rev-vdW-DF2 run on Y2Pd2Cu3 in C2/m, (110) surface, 7.7 Å film finished: work function = 3.5 eV